DFT results

ωB97X-D3(BJ) run on product complex for the gas-phase ligand-exchange reaction IrCl3 + BH3 → IrHCl2 + BH2Cl, triplet state finished: Ir-Cl distance (bond that the reaction breaks) = 2.66 Å, Ir-Cl Mayer bond order (bond that the reaction breaks) = 0.22, B-H distance (bond that the reaction breaks) = 3.48 Å, B-H Mayer bond order (bond that the reaction breaks) = 0.00, Ir-H distance (bond that the reaction forms) = 1.55 Å, Ir-H Mayer bond order (bond that the reaction forms) = 0.96
ωB97X-D3(BJ) run on intermediate formed en route from IrCl(CO)3 and Si2H6 to Ir(SiH3)(CO)3 and SiH3Cl in the gas phase, singlet, whose only reacting bonds are the old Ir-Cl and the new Ir-Si, off the path finished: Ir-Cl distance (bond that the reaction breaks) = 2.43 Å, Ir-Cl Mayer bond order (bond that the reaction breaks) = 0.65, Si-Si distance (bond that the reaction breaks) = 3.32 Å, Si-Si Mayer bond order (bond that the reaction breaks) = 0.07, Ir-Si distance (bond that the reaction forms) = 2.39 Å, Ir-Si Mayer bond order (bond that the reaction forms) = 0.76
ωB97X-D3(BJ) run on gaseous IrCl(CO)⁺, doublet, cation of: carbonylchloroiridium finished: Ir-Cl distance = 2.125 Å, Ir-C distance = 1.839 Å, C-Ir-Cl angle = 95 degrees
ωB97X-D3(BJ) run on TS of the silylation IrCl3(g) + SiH4(g) → Ir(SiH3)Cl2(g) + HCl(g), triplet pathway, step 1 of 2 finished: Ir-Cl distance (bond that the reaction breaks) = 2.23 Å, Ir-Cl Mayer bond order (bond that the reaction breaks) = 1.04, H-Si distance (bond that the reaction breaks) = 1.86 Å, H-Si Mayer bond order (bond that the reaction breaks) = 0.31, Ir-Si distance (bond that the reaction forms) = 2.40 Å, Ir-Si Mayer bond order (bond that the reaction forms) = 0.75
PBE0-D3(BJ) run on gaseous IrCl (remark: spin-orbit coupling is treated only roughly) finished: Ir-Cl distance (centre to ligand) = 2.146 Å, intrinsic atomic orbital charge on the central Ir = 0.28 e, Bader charge on the central Ir = 0.35 e
ωB97X-D3(BJ) run on first-order saddle point for formation of IrCl2 and HCl from IrCl3 and atomic H via gas-phase abstraction, quartet path finished: Ir-Cl distance (breaking bond) = 2.42 Å, Ir-Cl Mayer bond order (breaking bond) = 0.68, H-Cl distance (forming bond) = 1.69 Å, H-Cl Mayer bond order (forming bond) = 0.36
ωB97X-D3(BJ) run on gaseous IrCl3Br⁻, triplet, anion of: bromotrichloroiridium finished: Ir-Cl distance (center to ligand) = 2.272 Å, Ir-Br distance = 2.402 Å, smallest Br-Ir-Cl angle = 90 degrees, largest Br-Ir-Cl angle = 179 degrees, smallest Cl-Ir-Cl angle = 90 degrees, largest Cl-Ir-Cl angle = 179 degrees
ωB97X-D3(BJ) run on gaseous IrCl2Br2, name: dibromodichloroiridium (remark: a ground state's spin is unsure) finished: Ir-Cl distance (center to ligand) = 2.222 Å, Ir-Br distance (center to ligand) = 2.317 Å, Br-Ir-Br angle = 102 degrees, Br-Ir-Cl angle = 100 degrees, Cl-Ir-Cl angle = 147 degrees
ωB97X-D3(BJ) run on gaseous IrCl(PF3)2, name: chlorobis(trifluorophosphine)iridium finished: Ir-Cl distance = 2.231 Å, Ir-P distance (center to ligand) = 2.100 Å, Cl-Ir-P angle = 137 degrees, P-Ir-P angle = 86 degrees
ωB97X-D3(BJ) run on gas-phase silylation reaction IrCl(CO)3 + SiH4 → Ir(SiH3)(CO)3 + HCl finished: Ir-Cl distance (reacting bond in the first reactant) = 2.33 Å, Ir-Cl Mayer bond order (reacting bond in the first reactant) = 0.75, Hirshfeld charge on the Ir in the first reactant = 0.00 e, H-Si distance (reacting bond in the second reactant) = 1.48 Å, H-Si Mayer bond order (reacting bond in the second reactant) = 0.96
ωB97X-D3(BJ) run on pre-abstraction complex for IrCl(CO)3 + H → Ir(CO)3 + HCl (gas phase), S = 1/2 finished: Ir-Cl distance (bond that the reaction breaks) = 2.34 Å, Ir-Cl Mayer bond order (bond that the reaction breaks) = 0.73, H-Cl distance (bond that the reaction forms) = 2.93 Å, H-Cl Mayer bond order (bond that the reaction forms) = 0.00
ωB97X-D3(BJ) run on gaseous IrCl(CO)3, name: tricarbonylchloroiridium finished: Ir-Cl distance = 2.324 Å, shortest Ir-C distance (center to ligand) = 1.864 Å, longest Ir-C distance (center to ligand) = 1.948 Å, smallest C-Ir-C angle = 92 degrees, largest C-Ir-C angle = 176 degrees, smallest C-Ir-Cl angle = 88 degrees
ωB97X-D3(BJ) run on the gas-phase protolysis Ir(MeCp)(chd) + HCl → Ir(chd)Cl + MeCpH, MeCpH: 1-methylcyclopentadiene, chd: 1,3-cyclohexadiene finished: Ir-Cl distance (new bond in the first product) = 2.24 Å, Ir-Cl Mayer bond order (new bond in the first product) = 0.96, Hirshfeld charge on the Ir in the first product = 0.15 e, H-C distance (new bond in the second product) = 1.11 Å, H-C Mayer bond order (new bond in the second product) = 0.92
ωB97X-D3(BJ) run on prereaction complex for the ligand exchange IrCl3(g) + BH3(g) → IrHCl2(g) + BH2Cl(g), triplet state finished: Ir-Cl distance (bond that the reaction breaks) = 2.21 Å, Ir-Cl Mayer bond order (bond that the reaction breaks) = 1.06, B-H distance (bond that the reaction breaks) = 1.45 Å, B-H Mayer bond order (bond that the reaction breaks) = 0.41, Ir-H distance (bond that the reaction forms) = 1.69 Å, Ir-H Mayer bond order (bond that the reaction forms) = 0.51